Formula	Space group	Theory	Theoretical band gap [eV]
W2PtTe3Se3	#146	LAK	0.00